First-principles data

DFT (r2SCAN) gives the (3-2-12) surface of Sr6YGa(BO3)6 (space group R-3) (ending in O over O and 2 O, from the bulk band edges) an electron affinity (EA) of 1.0 eV.